DFT results

Within r²SCAN+rVV10, insoluble anhydrite (CaSO4) (biaxially strained by +0.5% in the (100) plane) (remark: doubtful) is found to have a direction-averaged hole mass m_h (harmonic mean) of 3.506 m_e.